diamond cubic silicon (Fd-3m), Al$_{Si}$–C$_{i}$ complex, net spin 0 μB at charge +1 and 1 μB at charge 0, in a metastable form at charge 0; DD-r²SCAN (remark: it has rearranged away from the named sites; the same atoms are lower as another defect; such barriers missed their lab check, and real ones can be far lower); Marcus capture barrier (electron capture at charge +1): 1.92 eV; Marcus capture barrier (hole capture at charge 0): 1.02 eV
4H-SiC (P63mc), P on C's site next to a vacancy of C, on the hexagonal site of C and the quasi-cubic site of C, net spin 1 μB at charge +2 and 0 μB at charge +1, in a metastable form at charge +2; DFT-r2SCAN (remark: such barriers missed their lab check, and real ones can be far lower); Marcus capture barrier (electron capture at charge +2): 0.86 eV; classical capture barrier from the configuration-coordinate curves (hole capture at charge +1): 0.01 eV; Marcus capture barrier (hole capture at charge +1): 0.01 eV